Simulation summary

We ran HSE06 on KSn$_{2}$Se$_{2}$S$_{2}$ (P1) and found that its average distance between each S atom and its closest neighbour is 2.391 Å.